First-principles data

Crystal; System; Functional; Remark; Dissociation energy at 0 K [eV]
gas-phase dissociation ZnMePh⁺ → ZnPh + CH3⁺; -; ωB97M-V//ωB97X-D3(BJ); not checked against measurements; 4.32
gas-phase dissociation CuCp(py)⁺ → Cu(py) + Cp⁺; py: pyridine; ωB97M-V//ωB97X-D3(BJ); "not checked against measurements; the double hybrid and the other functionals disagree"; 5.14
gas-phase dissociation BCl(OtBu)⁺ → B(OtBu)⁺ (as loosely held pieces) + Cl; -; ωB97M-V//ωB97X-D3(BJ); not checked against measurements; 5.32
gas-phase dissociation WO2H(OiPr)⁻ → W(O)H(OiPr) + O⁻; -; ωB97M-V//ωB97X-D3(BJ); not checked against measurements; 7.07
the gas-phase dissociation SiH2(NCO)⁻ → SiH(NCO)⁻ + H; -; ωB97M-V//ωB97X-D3(BJ); not checked against measurements; 3.25
gas-phase dissociation SiH2(OiPr)⁺ → SiH2 + OiPr⁺ (rearranged); -; ωB97M-V//ωB97X-D3(BJ); not checked against measurements; 2.53
the gas-phase dissociation WO(NMe2)⁻ → W(NMe2) + O⁻; -; ωB97M-V//ωB97X-D3(BJ); "not checked against measurements; a ground state's spin is unsure"; 6.91
the gas-phase dissociation MoHF5⁺ (rearranged) → MoHF4 + F⁺; -; ωB97M-V//ωB97X-D3(BJ); not checked against measurements; 12.82
gas-phase dissociation SnCl3(NEtMe)⁺ → SnCl2(NEtMe)⁺ + Cl; -; ωB97M-V//ωB97X-D3(BJ); "not checked against measurements; the ion is at best metastable"; 3.02
removal of one neutral fluorine atom from WHF₂⁺ in vacuum to leave WHF⁺; -; ωB97M-V//ωB97X-D3(BJ); not checked against measurements; 5.95
gas-phase dissociation IrCp(C2H4)2⁻ → Ir(C2H4)2⁻ + Cp; -; ωB97M-V//ωB97X-D3(BJ); "not checked against measurements; the ion is at best metastable"; 2.46
gas-phase dissociation SiMe2(SiMe3)⁻ → SiMe(SiMe3) + CH3⁻; -; ωB97M-V//ωB97X-D3(BJ); not checked against measurements; 3.98